DFT results

* a-InGaZnO (In:Ga:Zn = 3:1:2), Ga atom (bonded to 4 O at 1.81 to 1.90 Å), undefected host, quenched structure no. 6: HSE06 on r2SCAN geometries (remark: such values missed their lab check; a learned potential made the glass) quadrupole coupling C_Q of ⁷¹Ga -16.7 MHz
* amorphous SiO2 with 4.1 OH per nm², tricarbonyl(trimethylenemethane)ruthenium adsorbed on a full inhibitor layer of HCOOH (bound by HCOOH + OH* → CHO2* + H2O; 4.1 per nm²), 1.45 nm² cell: transition-state theory on optB88-vdW//r2SCAN+rVV10 (remark: not checked against measurements; one patch of a glass that a learned potential made; the slab has a lower form; with estimated vibrations) log10 of the rate constant of molecular desorption in s⁻¹ (150 °C) 10.6, log10 of the rate constant of molecular desorption in s⁻¹ (250 °C) 12.0, log10 of the rate constant of molecular desorption in s⁻¹ (350 °C) 12.9
* SiHN(CH3)2* dissociation to SiN(CH3)2* and H* on C54-phase TiSi2(131) with mixed Si/Ti termination (indexed with a < b < c): rev-vdW-DF2 Si-H distance in the transition state (breaking bond) 3.17 Å, magnitude of the transition state's imaginary frequency (rigid slab) 83 cm-1, net Bader charge on the adsorbate in the transition state -0.65 e, zero-point correction to the forward barrier -0.08 eV
* copper (111) surface, bare before adsorption, with 18.2 × 10¹⁴ Br atoms/cm² adsorbed, reaction 1/2 Br2(g) → Br(surface), simulation cell with a 0.66 nm² cross-section parallel to the surface: rev-vdW-DF2//r2SCAN+rVV10 (remark: r2SCAN+rVV10 missed its lab check; a rebuilt layer, which a real surface needn't reach) mean reaction energy (from zero up to this coverage) -0.95 eV, mean reaction energy (from 13.7 per nm² up to this coverage) -0.33 eV